{"formula": "Al4AsP3(11-20) surface", "sg": "#160", "case": "d_slab = 7.9 Å", "xc": "PBE+D3", "conduction band minimum below the vacuum level [eV]": 4.44}